PW6B95-D3(BJ)//ωB97X-D3(BJ) gives the gas-phase reaction Si(CH3)3(OCH3) + cyclo[NHSiH2NHSiH2] → Si(CH3)3(cyclo[NSiH2NHSiH2]) + CH3OH (second reactant: a molecular model of a silazane ring of two Si; surface modeled: silicon nitride) (remark: not checked against measurements; a structure keeps a stray imaginary mode) a ΔH‡ (298 K, singlet path, vs. separated reactants) of 144.2 kJ mol⁻¹. r²SCAN on r²SCAN+rVV10 geometries gives the bare Cu2O(111) surface (remark: another termination may be more stable; the surface is metastable, as it has a lower form) an electronic relative permittivity at the centre of a thin slab, normal to its plane of 9.9. HSE06 predicts that a pair made of a N substitutional on C and a Si monovacancy (N_C–V_Si) in 4H-SiC (in its lowest form at each charge) (remark: not checked against measurements) has a ΔV_rel (q = -1, EF = EV) of 0.2 Å3, a relaxation volume in charge state -1 with the Fermi level at the conduction band minimum of -0.2 Å3, a formation energy shift per percent of tensile biaxial (001) strain, q = -1, at EF = EV of -7 meV/%, a minimum ∂E_form/∂ε over orientations, uniaxial tension along [100] with lateral relaxation, charge state -1, Fermi level at Ev of -27 meV/% and an upper limit over orientations of the formation energy vs. tensile strain slope, uniaxial stress along [100], charge -1, Fermi energy at the valence band edge of 45 meV/%. r²SCAN+rVV10 gives a slab model of the orthorhombic Pca21 Hf0.5Zr0.5O2 (100) surface (free-standing, 6 cation layers) (polar axis c, Hf and Zr in alternate planes, with 2 HF taken up on each face per 26 Å² cell) (remark: not checked against measurements) an average M–(μ_2-OH) bond length at the P+ surface of 2.12 Å and a ⟨q_Bader⟩ for OH coordinated by 2 cations on the positive polar face of -0.63 e. r²SCAN+rVV10//rev-vdW-DF2 gives the reaction Ru(C6H6)(chd)(g) + 6 AlH3(N(CH3)3)(g) → RuAl6(s) + 2 C6H6(g) + 6 N(CH3)3(g) + 10 H2(g) (chd: 1,3-cyclohexadiene) (remark: this method missed its lab check, putting depositions too far uphill) an E_elec(products) − E_elec(reactants) of -3.06 eV, a ΔG_rxn (200 °C, each gas at 1 bar) of -9.99 eV, a ΔG_rxn (300 °C, each gas at 1 bar) of -11.31 eV and a ΔG_rxn (400 °C, each gas at 1 bar) of -12.64 eV. PBEsol gives the Cu adatom on Al/Cu-terminated θ-CuAl2(101) (top atoms shifted to the lowest form found in the cut's own cell) (remark: the same calculation in r2SCAN missed its lab check on pure metals' adatoms; its lowest form is Cu on Al's site plus Al adatom; a lower path may exist; this form of the face wouldn't be stable in equilibrium; the path runs obliquely to this direction) a barrier height for migration along the [-1-11] direction of 1.08 eV, an Ea of diffusion ∥ [-1-11], formation energy included, stoichiometric crystal at 300 °C of 1.27 eV, an ETS − E(lowest metastable state) on the migration path along [-1-11] of 0.76 eV, a migration energy barrier transverse to [-1-11] of 1.08 eV, an E_f + Em, diffusion ⊥ [-1-11], stoichiometric, 300 °C of 1.27 eV and a hopping barrier across [-1-11] measured from the deepest metastable state on the hop path of 0.76 eV. HSE06 predicts that P21/c HfO2 with 3.12% of the cations replaced by Al and 3.12% by Nb (stress-free, one quasi-random Hf30AlNbO64 cell) (remark: not checked against measurements) has a shortest pseudocubic lattice parameter of 5.111 Å, a second-longest pseudocubic lattice parameter of 5.147 Å and a maximum pseudocubic lattice parameter of 5.300 Å. r²SCAN ΔSCF on r²SCAN+rVV10 geometries gives a C atom (bonded to 3 H and Si; one of 3 alike) of intact adsorbed SiHMe3 on bare NiAl(110) surface (coverage 1.08 per nm²) (remark: not checked against measurements; the hole is probably overscreened in this small cell) a core-level C 1s binding-energy shift (relative to C bonded to 3 H and Si in gaseous SiHMe3, after adding the adsorbate-free surface's work function) of -0.65 eV and a final-state (screening) part of the C 1s shift (relative to C bonded to 3 H and Si in gaseous SiHMe3, after adding the adsorbate-free surface's work function) of -1.74 eV. HSE06 on r²SCAN geometries predicts that an O atom (bonded to 3 In; 3.66 Å from the defect) at an O vacancy (charge +2; the missing O was bonded to 4 In; nearest metals In at 2.2 Å, In at 2.2 Å, In at 2.7 Å, In at 3.4 Å and In at 3.7 Å) in amorphous mixed oxide of indium, gallium and zinc in the atomic proportions 4:1:1 (remark: such values missed their lab check; a learned potential made the glass; includes a lasting rearrangement of the glass) has a ¹⁷O C_Q of 4.63 MHz. RPBE on rescaled r²SCAN geometries gives a free-standing 0.47 nm diameter [10-10] nanowire of Ru [P63/mmc] (6 atoms per repeat) a maximum atomic magnetic moment of 0.79 Bohr magnetons, a minimum local magnetic moment (negative if antiparallel to the largest) of 0.02 Bohr magnetons and a net total of the atom-resolved magnetic moments (6-atom cell) of 3.20 Bohr magnetons. ωB97M-V//ωB97X-D3(BJ) gives gaseous SnOCl2 (name: dichlorooxotin) an E(cation, optimized) − E(cation, neutral geometry) of -0.45 eV and an energy change of the anion on relaxation from the neutral geometry of -1.41 eV. a collision-limit estimate on ωB97M(2)//PBE0-D3(BJ) gives the gas-phase reaction InMeCl2 → InMeCl + Cl (remark: not checked against measurements) a log10 of the upper limit to the high-pressure-limit rate constant (s⁻¹) at 200 °C of -25.3, a log10 of the upper limit to the high-pressure-limit rate constant (s⁻¹) at 300 °C of -17.8 and a log10 of the upper limit to the high-pressure-limit rate constant (s⁻¹) at 400 °C of -12.6. BEEF-vdW + harmonic transition-state theory on rescaled rev-vdW-DF2 geometries and vibrations gives H diffusion into the Si-terminated NiSi2(111) surface (2.0 H atoms/nm², from its most stable site on the surface to that up to 2.58 Å deep, no tunneling) (remark: not checked against measurements) a base-10 logarithm of the rate constant in s⁻¹ at 200 °C of -5.4, a base-10 logarithm of the rate constant in s⁻¹ at 300 °C of -2.2 and a base-10 logarithm of the rate constant in s⁻¹ at 400 °C of 0.1. rev-vdW-DF2 predicts that an adsorbed CO layer on Si-terminated h-MoSi2(10-11) (1.07 nm² cell) has a work function at an adsorbate density of 0.9 nm⁻² of 5.20 eV, an average Bader charge per adsorbate at a coverage of 0.9 nm⁻² of -0.42 e, a work function at an adsorbate density of 3.7 nm⁻² of 5.57 eV, an average Bader charge per adsorbate at a coverage of 3.7 nm⁻² of -0.55 e, a work function at an adsorbate density of 5.6 nm⁻² of 5.83 eV and an average Bader charge per adsorbate at a coverage of 5.6 nm⁻² of -0.60 e. HSE06 (relaxed in HSE06) gives O-vacancy defect in an a-In-Ga-O film composition of In:Ga = 1:2 (atomic) (remark: a learned potential made the glass; not checked against measurements) a std. dev. over sites of the lowest single-hop barrier for the vacancy to move, charge +2 of 0.46 eV. RPBE//rev-vdW-DF2 predicts that the reaction Al(acac)* → Al* + acac* on Ir(111) (acac: acetylacetonate) (remark: DFT didn't follow the whole path) has an Ea from the adsorbed reactant of 2.94 eV. r²SCAN+rVV10 gives the band of the rock of CH3 bonded to In (mixed with the motion of the slab's own bonds; 4 modes per cell) at the reacting site after the step O-H* + InMe3 → O-InMe2* + CH4 on α-cristobalite SiO2(101) with a single-silanol density of 4.9 nm⁻² (1.6 nm² cell) (remark: not checked against measurements; the product may have lower forms; less sure, as it couples to atoms that were held) an IIR per cell (E ⊥ surface) of 67 km/mol. HSE06-D3(BJ)//r²SCAN+rVV10 gives the ligand transfer F* + BCl3 → Cl* + BFCl2, which hands Cl to a top Al atom (originally bonded to 6 F; already with 1 Cl in place of as many F) on 6-coordinate surface site on α-AlF3(01-12) (1.92 nm² cell) (remark: not checked against measurements) a binding energy of the reactant on the surface before reaction (negative if bound) of -0.96 eV. PBEsol gives layered hexagonal (held flat) AlN with In on 16.7% of the cation sites (clamped to the wurtzite phase's (0001) plane at 0% biaxial strain, one quasi-random Al40In8N48 cell) (remark: not checked against measurements) a total energy difference with respect to the wurtzite-phase film of 474.0 meV per formula unit. HISS + transition-state theory with a kT/h prefactor gives a regular O atom near the interface of amorphous Al2O3 on β-Ga2O3(-201) (2.6 Å into the amorphous Al2O3 from interface 2, total charge +1, reaction: O-H → H on another O, sought towards the channel's middle) (remark: one path at one site in one model; not checked against measurements) a lg(kf/s⁻¹), ZPE-corrected, at 125 °C of 10.8 and a lg(kf/s⁻¹), ZPE-corrected, at 400 °C of 11.9. HSE06 gives Pca2₁ ZrO2 with Lu on 12.5% and Ta on 12.5% of the cation sites (stress-free, one quasi-random Zr24Lu4Ta4O64 cell) (remark: not checked against measurements) an orientationally averaged ε∞ of 4.66. HSE06 predicts that an Al substitutional on La (Al_La) in hexagonal La2O3 [No. 164] (net spin 0 μB at charge 0 and 1 μB at charge -1) (remark: depends on the cell's size; the host also self-traps holes; such energies were too low in their lab check) has a vertical PL energy, valence band hole captured by the defect at q = -1 of 3.76 eV. r²SCAN+rVV10 gives bis(cyclopentadienyl)dihydridomolybdenum adsorbed on a full inhibitor layer of acetylacetone (enol) (bound by Hacac → C5H7O2* + ½ H2; 3.4 per nm²), less one molecule per cell, on bare TiN(100) surface (1.78 nm² cell) a minimum molecule–inhibitor H–H distance of 2.26 Å, a vertical position of the precursor's Mo atom relative to the topmost non-hydrogen atom of the unperturbed layer, positive above of 3.2 Å and a sum of the Bader net atomic charges over the adsorbed molecule of 0.00 e. LDA predicts that polar orthorhombic (Pca21) HfO2 with Gd on 12.5% of the cation sites and compensating vacancies on 3.12% of the O sites ((001) film at -2% biaxial strain, one quasi-random Hf28Gd4O62 cell, single domain, axis 1 the long one and 3 along the polarization as counted from fluorite) (remark: not checked against measurements) has a piezoelectric tensor component e31 of 0.18 C/m2, a piezoelectric tensor component e32 of -1.29 C/m2, a piezoelectric tensor component e15 of 0.38 C/m2 and a piezoelectric tensor component e24 of 0.94 C/m2.